* RuCoAg2 [P-3m1], Mg substituting for Ag (next to 9 Ag and 3 Ru), 6.25% Mg: r²SCAN length of lattice vector a 2.737 Å, c 18.40 Å, avg. dopant–NN distance (12 neighbors) 2.815 Å, lattice volume change on a per-atom basis 0.104 %
* ScLuY2O6 [P-6m2], Cl-on-O substitution (next to 3 Lu), 1 in 18: PBEsol (remark: doubtful) net spin magnetic moment per cell 0.375 μ_B, highest spin magnetic moment among all atomic sites 0.021 μ_B
* La2MgN2(110) surface [I4/mmm], 10.6 Å film: PBEsol surface energy σ 0.76 J/m^2
* FeMo2Ta3 [P4/mmm]: r²SCAN speed of sound (shear waves, polycrystal) 2.441 km s⁻¹, Debye temperature (elastic) 323.9 K
* NbAg3Se2Te2 [Cmm2], Cd-on-Ag substitution (site 2 of 2), 1 in 12: HSE06 calculated width of the largest electronic gap close to EF 0.796 eV, calculated energy gap between occupied and unoccupied states 0.490 eV, net spin magnetic moment per cell 1 μ_B, highest spin magnetic moment among all atomic sites 0.412 μ_B
* Sc2S3(100) surface [Fddd], 3.7 Å film: PBEsol EA 4.30 eV
* Ti3Zr2N5 [Immm], neutral Ti on the Zr site, 50-atom cell: PBEsol average DOS within approximately ±0.4 eV of the Fermi level 0.416 states/eV per atom
* Li3SbNi2O6(010) surface [C2/m], 13.4 Å film: PBEsol ionisation energy 4.68 eV
* Ba3Au3Ag2 [P21/m], In substituting for Ag, 1 in 8: MS-B86bl average DOS within approximately ±0.4 eV of the Fermi level 0.504 states/eV per atom
* Ga3Al2BAs6 [P3m1], Ge substituting for Al (site 1 of 2), 1 in 6: HSE06 (remark: doubtful: it includes the strain energy of another functional's geometry) substitution energy E_sub 2.11 eV
* Sb4STe5 [Cm]: LDA (remark: doubtful: it includes the strain energy of another functional's geometry) E_f -0.13 eV/atom
* InPS2Se2(100) surface [C2], 5.9 Å film: HSE12s EA 4.38 eV
* Cu3Ni2Pt(010) surface [Cm], 7.8 Å film: HSE06 (remark: doubtful) workfunction 4.25 eV
* Al3B5N5P3 [Cm], 2D sheet, 1 layer: HSE06+D3(BJ) (remark: doubtful: it includes the strain energy of another functional's geometry) E_f -0.59 eV/atom
* Sc4Sb2AsTe [P2/m], W-on-Sc substitution (next to 2 As, 3 Sb and 1 Te), 1 in 16: PBEsol average DOS within approximately ±0.4 eV of the Fermi level 0.371 states/eV per atom
* Mn2GeBr6 [C2/m], 2D sheet, 2 layers: HISS hole eff. mass (directional harmonic avg.) 1.077 mₑ, highest spin magnetic moment among all atomic sites 4.693 μ_B
* PtZnIn [F-43m]: r²SCAN average DOS within approximately ±0.2 eV of the Fermi level 0.382 states/eV per atom, Fermi-surface average of vF 10.67 10⁵ m/s
* In3Pt2RhMg3(10-10) surface [P-62m], 20.0 Å film: LDA (remark: doubtful: it includes the strain energy of another functional's geometry) surface energy σ 1.30 J/m^2
* InSc3N4 [C2/c]: PET-MAD-S 1.6 (machine-learned potential) mean atomic volume 11.7 Å^3/atom
* SbAs3Te6 [P2_1/m]: r2SCAN+D3(BJ) length of lattice vector a 12.10 Å, cell length b 4.081 Å, c 13.21 Å
* Cs2SrMnBr6 [P-3m1], (10-10) surface, 20.0 Å film: WC (remark: doubtful: it includes the strain energy of another functional's geometry) surface energy σ 0.08 J/m^2
* Pt2Sc2Mg(100) surface [P4/mbm], 7.5 Å film: TM workfunction 3.56 eV
* Si2CGe(110) surface [Fmm2], 8.1 Å film: HSE06 calculated bandgap energy 0.26 eV
* Al3Ga2In3P8 [Pm]: MS2 calculated width of the largest electronic gap close to EF 1.614 eV, calculated energy gap between occupied and unoccupied states 1.614 eV